* Nb2TiCN2 (Pm): DFT (r2SCAN) average distance between Nb and its 3 nearest neighbours 2.112 angstrom